Calculations on Mg2Mn2SeTe3 [P-4m2] with r²SCAN+rVV10 (remark: not the ground state) yield a net magnetic moment μ of 1.25 μB/atom.